DFT results

Formula	Space group	Functional	Average volume per atom [Å3/atom]
Sb₂PSe₂	C2/m	r²SCAN+D4	25.9